Simulation summary

According to harmonic transition-state theory on optB88-vdW//rev-vdW-DF2, C2H4* dissociation to CH2CH* + H* over Si-terminated TiSi(210) (lattice constants b < c < a) (remark: the same calculation in rev-vdW-DF2 missed its lab check on barriers) has a log10 of the forward rate coefficient in s⁻¹ at 200 °C of 4.9, a log10 of the forward rate coefficient in s⁻¹ at 300 °C of 6.3, a log10 of the forward rate coefficient in s⁻¹ at 400 °C of 7.3, a log10 of the backward rate constant in site⁻¹ s⁻¹ at 300 °C and unit coverages of 4.4 and a reactive sticking coefficient at 300 °C (log10) of -4.2. According to harmonic transition-state theory on RPBE//rev-vdW-DF2, CH2CCH_ads → CHCCH_ads + H_ads on silicon-terminated CoSi2(111) has a log10 of the forward rate coefficient in s⁻¹ at 200 °C of 0.4, a log10 of the forward rate coefficient in s⁻¹ at 300 °C of 2.7, a log10 of the forward rate coefficient in s⁻¹ at 400 °C of 4.3 and a log10 of the backward rate constant in site⁻¹ s⁻¹ at 300 °C and unit coverages of 4.3. At the harmonic transition-state theory on rev-vdW-DF2 level, CH3N(CH)CH2* dissociation to CH3N(CH)CH* + H* at the (111) surface of nickel (remark: this method missed its lab check on barriers) shows a log10 of the forward rate coefficient in s⁻¹ at 200 °C of 9.8, a log10 of the forward rate coefficient in s⁻¹ at 300 °C of 10.5, a log10 of the forward rate coefficient in s⁻¹ at 400 °C of 11.1 and a log10 of the backward rate constant in site⁻¹ s⁻¹ at 300 °C and unit coverages of 7.8. According to harmonic transition-state theory on r2SCAN+rVV10//rev-vdW-DF2, the bond scission of adsorbed SiBrN(CH3)2 that gives N(CH3)2* and SiBr* on the Si-terminated (10-12) surface of TaSi2 (remark: the same calculation in rev-vdW-DF2 missed its lab check on barriers) has a log10 of the forward rate coefficient in s⁻¹ at 200 °C of 8.3, a log10 of the forward rate coefficient in s⁻¹ at 300 °C of 9.1, a log10 of the forward rate coefficient in s⁻¹ at 400 °C of 9.7 and a log10 of the backward rate constant in site⁻¹ s⁻¹ at 300 °C and unit coverages of 6.8. According to harmonic transition-state theory on RPBE//rev-vdW-DF2, CH3CHCH2* dissociation to CH3CHCH* + H* at the (10-15) surface of ruthenium has a log10 of the forward rate coefficient in s⁻¹ at 200 °C of 8.9, a log10 of the forward rate coefficient in s⁻¹ at 300 °C of 9.6, a log10 of the forward rate coefficient in s⁻¹ at 400 °C of 10.2, a log10 of the backward rate constant in site⁻¹ s⁻¹ at 300 °C and unit coverages of 11.3 and a reactive sticking coefficient at 300 °C (log10) of -0.1. At the harmonic transition-state theory on r2SCAN+rVV10//rev-vdW-DF2 level, the elementary step SiO* → O* + Si* on the (100) surface of CoSi terminated by both Co and Si (remark: the same calculation in rev-vdW-DF2 missed its lab check on barriers; the energy of spin polarization is rev-vdW-DF2's; the slab's lower magnetic state isn't used) shows a log10 of the forward rate coefficient in s⁻¹ at 200 °C of 5.7, a log10 of the forward rate coefficient in s⁻¹ at 300 °C of 6.9, a log10 of the forward rate coefficient in s⁻¹ at 400 °C of 7.8, a log10 of the backward rate constant in site⁻¹ s⁻¹ at 300 °C and unit coverages of 11.8 and a reactive sticking coefficient at 300 °C (log10) of 0.0. At the harmonic transition-state theory on RPBE//rev-vdW-DF2 level, the elementary step CH3NCH* + * → CH2NCH* + H* on θ-CuAl2(001) with Al termination shows a log10 of the forward rate coefficient in s⁻¹ at 200 °C of 3.3, a log10 of the forward rate coefficient in s⁻¹ at 300 °C of 4.8, a log10 of the forward rate coefficient in s⁻¹ at 400 °C of 5.9 and a log10 of the backward rate constant in site⁻¹ s⁻¹ at 300 °C and unit coverages of 7.4. At the harmonic transition-state theory on r2SCAN+rVV10//rev-vdW-DF2 level, the reaction Rh(acac)* → Rh* + acac* on Rh(211) (acac: acetylacetonate) (remark: the same calculation in rev-vdW-DF2 missed its lab check on barriers; the slab's lower magnetic state isn't used) shows a log10 of the forward rate coefficient in s⁻¹ at 200 °C of 7.5, a log10 of the forward rate coefficient in s⁻¹ at 300 °C of 8.5, a log10 of the forward rate coefficient in s⁻¹ at 400 °C of 9.1 and a log10 of the backward rate constant in site⁻¹ s⁻¹ at 300 °C and unit coverages of 8.3. According to harmonic transition-state theory on rev-vdW-DF2, Cl* + Si3H8* → HCl* + SiH3SiH2SiH2* on Si-terminated tetragonal MoSi2(112) (remark: this method missed its lab check on barriers) has a log10(kf/s⁻¹) at 200 °C, per site at unit coverages of -1.8, a log10(kf/s⁻¹) at 300 °C, per site at unit coverages of 0.7, a log10(kf/s⁻¹) at 400 °C, per site at unit coverages of 2.4 and a log10 of the backward rate constant in site⁻¹ s⁻¹ at 300 °C and unit coverages of 5.4. According to harmonic transition-state theory on r2SCAN+rVV10//rev-vdW-DF2, NbCl5* + SiCl3* → NbCl4* + SiCl4* on NbSi2(10-12) (Si termination) (remark: the same calculation in rev-vdW-DF2 missed its lab check on barriers; the surface itself rearranges; a much lower path may exist; further bonds break past the saddle) has a log10(kf/s⁻¹) at 200 °C, per site at unit coverages of 0.4, a log10(kf/s⁻¹) at 300 °C, per site at unit coverages of 2.6, a log10(kf/s⁻¹) at 400 °C, per site at unit coverages of 4.1 and a log10 of the backward rate constant in site⁻¹ s⁻¹ at 300 °C and unit coverages of 5.1. According to harmonic transition-state theory on RPBE//rev-vdW-DF2, the reaction Mo(NH2)(OH)* → Mo(H2O)(NH)* on Mo/N-terminated β-Mo2N(001) (remark: the program warned about an electronic state) has a log10 of the forward rate coefficient in s⁻¹ at 200 °C of -4.9, a log10 of the forward rate coefficient in s⁻¹ at 300 °C of -1.7 and a log10 of the forward rate coefficient in s⁻¹ at 400 °C of 0.6. At the harmonic transition-state theory on r2SCAN+rVV10//rev-vdW-DF2 level, the reaction SiN(C(CH3)(NCH(CH3)2))(CH(CH3)2)* → iPr-amd* + Si* on Cu(111) (iPr-amd: N,N'-diisopropylacetamidinate) (remark: the same calculation in rev-vdW-DF2 missed its lab check on barriers) shows a log10 of the forward rate coefficient in s⁻¹ at 200 °C of 3.8, a log10 of the forward rate coefficient in s⁻¹ at 300 °C of 5.3, a log10 of the forward rate coefficient in s⁻¹ at 400 °C of 6.4 and a log10 of the backward rate constant in site⁻¹ s⁻¹ at 300 °C and unit coverages of 10.4. According to harmonic transition-state theory on rev-vdW-DF2, the reaction CH3CH2C(O)CHCHCHCHCH* → CH3CH2C(O)CHCHCCHCH* + H* on Mo(110) (remark: this method missed its lab check on barriers) has a log10 of the forward rate coefficient in s⁻¹ at 200 °C of 10.2, a log10 of the forward rate coefficient in s⁻¹ at 300 °C of 10.8, a log10 of the forward rate coefficient in s⁻¹ at 400 °C of 11.2 and a log10 of the backward rate constant in site⁻¹ s⁻¹ at 300 °C and unit coverages of 5.6. According to harmonic transition-state theory on r2SCAN+rVV10//rev-vdW-DF2, SiHCH3* dissociation to CH3* + SiH* on Si-terminated WSi2(112) (tetragonal phase) (remark: the same calculation in rev-vdW-DF2 missed its lab check on barriers; the surface itself rearranges) has a log10 of the forward rate coefficient in s⁻¹ at 200 °C of 1.9, a log10 of the forward rate coefficient in s⁻¹ at 300 °C of 3.7, a log10 of the forward rate coefficient in s⁻¹ at 400 °C of 5.0 and a log10 of the backward rate constant in site⁻¹ s⁻¹ at 300 °C and unit coverages of 1.0. According to harmonic transition-state theory on optB88-vdW//rev-vdW-DF2, the reaction Rh(Me-amd)* → Rh* + Me-amd* on Si-terminated MnP-type RhSi(011) (axes b < a < c) (Me-amd: N,N'-dimethylacetamidinate) (remark: the same calculation in rev-vdW-DF2 missed its lab check on barriers) has a log10 of the forward rate coefficient in s⁻¹ at 200 °C of 4.7, a log10 of the forward rate coefficient in s⁻¹ at 300 °C of 6.1, a log10 of the forward rate coefficient in s⁻¹ at 400 °C of 7.0 and a log10 of the backward rate constant in site⁻¹ s⁻¹ at 300 °C and unit coverages of 8.7. At the harmonic transition-state theory on r2SCAN+rVV10//rev-vdW-DF2 level, the reaction CH2CCH* → CH2C* + CH* on Si/Ti-terminated C54-TiSi2(131) (axes a < b < c) (remark: the same calculation in rev-vdW-DF2 missed its lab check on barriers; a much lower path may exist) shows a log10 of the forward rate coefficient in s⁻¹ at 200 °C of 0.3, a log10 of the forward rate coefficient in s⁻¹ at 300 °C of 2.6, a log10 of the forward rate coefficient in s⁻¹ at 400 °C of 4.2 and a log10 of the backward rate constant in site⁻¹ s⁻¹ at 300 °C and unit coverages of 1.9. At the harmonic transition-state theory on r2SCAN+rVV10//rev-vdW-DF2 level, SiHBr2_ads → SiHBr_ads + Br_ads on silicon-terminated Mo3Si(110) (remark: the same calculation in rev-vdW-DF2 missed its lab check on barriers) shows a log10 of the forward rate coefficient in s⁻¹ at 200 °C of 11.4, a log10 of the forward rate coefficient in s⁻¹ at 300 °C of 11.6, a log10 of the forward rate coefficient in s⁻¹ at 400 °C of 11.7 and a log10 of the backward rate constant in site⁻¹ s⁻¹ at 300 °C and unit coverages of 9.9. According to harmonic transition-state theory on r2SCAN+rVV10//rev-vdW-DF2, Ir(CH2CHCH2)* → Ir* + CH2CHCH2* on the Ir(211) surface (remark: the same calculation in rev-vdW-DF2 missed its lab check on barriers) has a log10 of the forward rate coefficient in s⁻¹ at 200 °C of 1.0, a log10 of the forward rate coefficient in s⁻¹ at 300 °C of 3.1, a log10 of the forward rate coefficient in s⁻¹ at 400 °C of 4.5 and a log10 of the backward rate constant in site⁻¹ s⁻¹ at 300 °C and unit coverages of 0.8. According to harmonic transition-state theory on RPBE//rev-vdW-DF2, the dissociation of adsorbed CH3OH into adsorbed CH3 and adsorbed OH on the Ru/Si-terminated (110) surface of CsCl-type RuSi has a log10 of the forward rate coefficient in s⁻¹ at 200 °C of 1.6, a log10 of the forward rate coefficient in s⁻¹ at 300 °C of 3.9, a log10 of the forward rate coefficient in s⁻¹ at 400 °C of 5.5, a log10 of the backward rate constant in site⁻¹ s⁻¹ at 300 °C and unit coverages of -0.8 and a reactive sticking coefficient at 300 °C (log10) of -12.5. At the harmonic transition-state theory on optB88-vdW//rev-vdW-DF2 level, Co(C2H5)Cl(a) → CoCl(a) + C2H5(a) on the cobalt (0001) surface (remark: the same calculation in rev-vdW-DF2 missed its lab check on barriers) shows a log10 of the forward rate coefficient in s⁻¹ at 200 °C of 7.6, a log10 of the forward rate coefficient in s⁻¹ at 300 °C of 8.6, a log10 of the forward rate coefficient in s⁻¹ at 400 °C of 9.2 and a log10 of the backward rate constant in site⁻¹ s⁻¹ at 300 °C and unit coverages of 10.6. According to harmonic transition-state theory on rev-vdW-DF2, the elementary step Ni(CO)4* → Ni(CO)3* + CO* on the Al/Ni termination of NiAl(110) in the presence of 22.4 preadsorbed Ni atoms/nm² (0.94 nm² cell) (remark: this method missed its lab check on clean surfaces' barriers; the surface itself rearranges; an adsorbed state may be short-lived; it may split as it lands; may be too fast, as any rise to the separated fragments isn't counted) has a log10 of the forward rate coefficient in s⁻¹ at 200 °C of 9.0, a log10 of the forward rate coefficient in s⁻¹ at 300 °C of 9.7 and a log10 of the forward rate coefficient in s⁻¹ at 400 °C of 10.1. According to harmonic transition-state theory on r2SCAN+rVV10//rev-vdW-DF2, AlH(CH3)2I_ads → AlH(CH3)2_ads + I_ads on aluminum-terminated Al3Ti(110) (remark: the same calculation in rev-vdW-DF2 missed its lab check on barriers; a bond is so stretched that an adsorbate may be little more than its pieces; the path may not begin at the reactant's pose) has a log10 of the forward rate coefficient in s⁻¹ at 200 °C of 11.2, a log10 of the forward rate coefficient in s⁻¹ at 300 °C of 11.3 and a log10 of the forward rate coefficient in s⁻¹ at 400 °C of 11.4. At the harmonic transition-state theory on RPBE//rev-vdW-DF2 level, the bimolecular surface step from Al(N(CH3)2)3* + TaCl5* to Al(N(CH3)2)3Cl* + TaCl4* on Al3Ta(110) terminated by Al atoms shows a log10(kf/s⁻¹) at 200 °C, per site at unit coverages of -0.4, a log10(kf/s⁻¹) at 300 °C, per site at unit coverages of 2.0 and a log10(kf/s⁻¹) at 400 °C, per site at unit coverages of 3.7. At the harmonic transition-state theory on r2SCAN+rVV10//rev-vdW-DF2 level, the reaction Pt(Cp)* → Pt* + (Cp)* on Si-terminated PtSi(011) (axes b < a < c) (remark: the same calculation in rev-vdW-DF2 missed its lab check on barriers; the saddle has no imaginary mode on a rigid slab) shows a log10 of the forward rate coefficient in s⁻¹ at 200 °C of 4.6, a log10 of the forward rate coefficient in s⁻¹ at 300 °C of 6.3, a log10 of the forward rate coefficient in s⁻¹ at 400 °C of 7.4 and a log10 of the backward rate constant in site⁻¹ s⁻¹ at 300 °C and unit coverages of 10.1.